| Compound | System | Method | Remark | Segregation energy from a substitutional site in bulk Mo (negative if bound) [eV] |
|---|---|---|---|---|
| sigma-9 (114)[1-10] symmetric tilt grain boundary in bcc Mo containing Hf | solute on the Mo site 2.6 Å away from the interface plane, boundary area of 0.84 nm² per solute atom | r²SCAN | this method missed its lab check | -0.05 |
| Zr at the Mo/β-Si3N4 coincidence phase boundary, (110) plane of Mo against (0001) plane of β-Si3N4 | most stable interstitial site, 1.05 nm² per solute atom, 15:2 coincidence of surface unit cells, 19.5° in-plane rotation, strain in Si3N4 of 3.6% and 1.5% | r²SCAN | not checked against measurements; an idealized interface, with no sites tried inside the Si3N4 | -1.40 |
| Ti at the coincidence boundary between Mo (001) and TiN (001) | Mo replaced by a solute atom 1.2 Å from the interface, coverage one solute per 0.79 nm², 8 and 9 surface cells matched, relative rotation 45°, TiN strained -0.7% and -0.7% | r²SCAN | not checked against measurements; an idealized interface, with no sites tried inside the TiN | -0.01 |